Computed values

Task: estimate the HSE06 result for a (0 0 1) slab of low cristobalite (SiO2) (5.3 Å thick).
Answer: mean NN distance 1.558 Å, film thickness measured between the outermost atomic centers 4.229 Å and minimum interatomic distance 1.510 Å

Q: What does r²SCAN give for a (1 1 0) slab of cubic SnPtSc (F-43m, No. 216) (6.7 Å thick)?
A: The mean NN distance is 2.669 Å, the film thickness measured between the outermost atomic centers is 4.703 Å and the minimum interatomic distance is 2.602 Å.

Task: estimate the r²SCAN result for a (11-20) slab of hexagonal SnRh (P63/mmc, No. 194) (7.8 Å thick).
Answer: mean NN distance 2.598 Å, film thickness measured between the outermost atomic centers 5.970 Å and minimum interatomic distance 2.588 Å

Task: estimate the r2SCAN+D3(BJ) result for an ultrathin sheet of monoclinic ordered Zr0.5Ti0.5I2 (Cm, No. 8) (1 monolayer).
Answer: mean NN distance 2.859 Å, height difference Δz between the highest and lowest atoms 4.245 Å, cell length a 3.742 Å and unit-cell parameter b 6.774 Å

Task: estimate the GGA-PBEsol result for a (1 0 0) slab of tetragonal Au2Pd5V (I4/mmm, No. 139) (3.9 Å thick).
Answer: mean NN distance 2.532 Å, film thickness measured between the outermost atomic centers 3.046 Å and minimum interatomic distance 2.354 Å

Task: estimate the r²SCAN result for a (0 1 0) slab of monoclinic Al2B2N3As (Cm, No. 8) (4.0 Å thick).
Answer: mean NN distance 1.619 Å and minimum interatomic distance 1.424 Å

Q: What does HSE06 give for a (0 0 1) slab of orthorhombic Ba5Sb4 (Cmce, No. 64) (4.5 Å thick)?
A: The mean NN distance is 3.284 Å, the film thickness measured between the outermost atomic centers is 2.481 Å and the minimum interatomic distance is 2.866 Å.

Q: What does GGA-PBEsol give for the (110) surface of ScTaRuFe (F-43m) (6.6 Å film)?
A: The mean NN distance is 2.597 Å, the film thickness measured between the outermost atomic centers is 4.884 Å and the minimum interatomic distance is 2.541 Å.

Task: estimate the r²SCAN result for the (110) surface of Tl5Br4I (I4/mmm) (6.6 Å film).
Answer: mean NN distance 3.119 Å, film thickness measured between the outermost atomic centers 3.482 Å and minimum interatomic distance 3.068 Å

Q: What does r²SCAN give for a (10-11) slab of trigonal PbMg2F6 (P-31m, No. 162) (10.3 Å thick)?
A: The mean NN distance is 1.996 Å, the film thickness measured between the outermost atomic centers is 9.044 Å and the minimum interatomic distance is 1.902 Å.

Task: estimate the GGA-PBEsol result for a (110) film of HfTa2Mn3 (about 9 Å thick, with Fe for the outermost Mn).
Answer: mean NN distance 2.523 Å, height difference Δz between the highest and lowest atoms 6.757 Å and dNN between a substituted site and the rest of the film 2.449 Å

Q: What does GGA-PBEsol give for a (0 0 1) slab of monoclinic InCsBr2 (C2/c, No. 15) (6.7 Å thick)?
A: The mean NN distance is 3.063 Å, the film thickness measured between the outermost atomic centers is 3.710 Å and the minimum interatomic distance is 2.900 Å.